Computed values

Within HSE06 ΔSCF on r²SCAN+rVV10 geometries, a surface O atom (bonded to H and Si, and to In of the adsorbate; donating an H bond to O; 0.1 Å below the adsorbate-free surface's top heavy atom) beside the adsorbed product of the step O-InMe2* + NH3 → O-InMe(NH2)* + CH4 (earlier: InMe3 binds at O-H and loses Me as CH4) on silanol-terminated SiO2 (α-cristobalite, (101) face) with 4.9 single ≡Si–OH sites per nm² (adsorbed at a surface density of 0.61 × 10¹⁴ per cm²) (remark: its lab check passed, but had no case like this; the product may have lower forms) is found to have an O 1s BE (vs. E_vac of the adsorbate-free surface, one-point calibration to experiment) of 539.30 eV and an O 1s core-level shift with respect to the substrate line of 1.35 eV.

Within HSE06 ΔSCF on r²SCAN+rVV10 geometries, a surface O atom (bonded to 2 Hf; 0.7 Å below the adsorbate-free surface's top heavy atom) beside the adsorbed product of the step O-H* + O-MoO2Cl* → (O)2MoO2* + HCl (earlier: MoO2Cl2 binds at O-H and loses Cl as HCl) on hydroxylated monoclinic HfO2 (-111) facet with 2.3 terminal OH and 2.3 μ-OH groups per nm² (adsorbed at a surface density of 0.76 × 10¹⁴ per cm²) (remark: its lab check passed, but had no case like this; the product may have lower forms) is found to have an O 1s BE (vs. E_vac of the adsorbate-free surface, one-point calibration to experiment) of 534.17 eV and an O 1s core-level shift with respect to the substrate line of -1.02 eV.